Computed values

## InMnAsSe in R3m
SevenNet-0 (machine-learned potential) results
remark: not the ground state
elastic stiffness coefficient c44: 13.69 GPa
Poisson's ratio from the Hill-averaged bulk and shear moduli: 0.350
speed of sound (longitudinal, polycrystalline): 3.771 km/s
polycrystalline transverse sound velocity: 1.813 km/s
elastic Debye temperature θD: 200.0 K

## Ba2CoAl in R3m
hybrid DFT (HSE06) results
elastic stiffness coefficient c44: 1.73 GPa

## Sn7Ge2Si5 in R3m
PET-OMAD-S (machine-learned potential) results
elastic stiffness coefficient c44: 21.22 GPa
Poisson's ratio from the Hill-averaged bulk and shear moduli: 0.302
empirically predicted hardness HV: 3.755 GPa
speed of sound (longitudinal, polycrystalline): 4.247 km/s
polycrystalline transverse sound velocity: 2.263 km/s
elastic Debye temperature θD: 250.0 K

## NbPt6Zn in P4/mmm
SevenNet-0 (machine-learned potential) results
elastic stiffness coefficient c44: 56.85 GPa
Poisson's ratio from the Hill-averaged bulk and shear moduli: 0.398
speed of sound (longitudinal, polycrystalline): 4.029 km/s
polycrystalline transverse sound velocity: 1.662 km/s
elastic Debye temperature θD: 223.5 K

## AgPdSn intermetallic in F-43m
DFT (r2SCAN) results
elastic stiffness coefficient c44: 7.01 GPa
Poisson's ratio from the Hill-averaged bulk and shear moduli: 0.464
speed of sound (longitudinal, polycrystalline): 3.508 km/s
polycrystalline transverse sound velocity: 0.915 km/s
elastic Debye temperature θD: 113.3 K

## Sr2RuSe4 (strontium ruthenium selenide) in I4/mmm
MACE-MPA-0 (machine-learned potential) results
elastic stiffness coefficient c44: 8.65 GPa
Poisson's ratio from the Hill-averaged bulk and shear moduli: 0.402
speed of sound (longitudinal, polycrystalline): 3.506 km/s
polycrystalline transverse sound velocity: 1.419 km/s
elastic Debye temperature θD: 159.7 K

## CsCl-type RuTi
DFT-PBEsol results
elastic stiffness coefficient c44: 93.45 GPa
Poisson's ratio from the Hill-averaged bulk and shear moduli: 0.286
speed of sound (longitudinal, polycrystalline): 6.671 km/s
polycrystalline transverse sound velocity: 3.650 km/s
elastic Debye temperature θD: 501.3 K

## Ti6PtAl2 intermetallic in P-62m
MACE-MPA-0 (machine-learned potential) results
elastic stiffness coefficient c44: 63.73 GPa
Poisson's ratio from the Hill-averaged bulk and shear moduli: 0.344
speed of sound (longitudinal, polycrystalline): 5.795 km/s
polycrystalline transverse sound velocity: 2.825 km/s
elastic Debye temperature θD: 368.1 K

## AlB6P7 in R3
PET-OMat-S (machine-learned potential) results
elastic stiffness coefficient c44: 106.0 GPa
Poisson's ratio from the Hill-averaged bulk and shear moduli: 0.163
empirically predicted hardness HV: 17.60 GPa
speed of sound (longitudinal, polycrystalline): 10.09 km/s
polycrystalline transverse sound velocity: 6.407 km/s
elastic Debye temperature θD: 894.6 K

## InSbS2 in P4/mmm
MACE-MPA-0 (machine-learned potential) results
elastic stiffness coefficient c44: 4.10 GPa
Poisson's ratio from the Hill-averaged bulk and shear moduli: 0.402
speed of sound (longitudinal, polycrystalline): 3.706 km/s
polycrystalline transverse sound velocity: 1.503 km/s
elastic Debye temperature θD: 176.5 K

## Zr3S in P6322
DFT (r2SCAN) results
elastic stiffness coefficient c44: 44.38 GPa
Poisson's ratio from the Hill-averaged bulk and shear moduli: 0.347
speed of sound (longitudinal, polycrystalline): 5.390 km/s
polycrystalline transverse sound velocity: 2.611 km/s
elastic Debye temperature θD: 312.8 K

## CaPdAl2Ge (calcium palladium aluminum germanide) in I4mm
SevenNet-0 (machine-learned potential) results
elastic stiffness coefficient c44: 16.73 GPa
Poisson's ratio from the Hill-averaged bulk and shear moduli: 0.397
speed of sound (longitudinal, polycrystalline): 4.457 km/s
polycrystalline transverse sound velocity: 1.841 km/s
elastic Debye temperature θD: 230.5 K